First-principles data

When the (100) surface of ScTe4 [P4/mcc] (12.6 Å film) is calculated with HISS+SOC, the theoretical bandgap is 0.97 eV.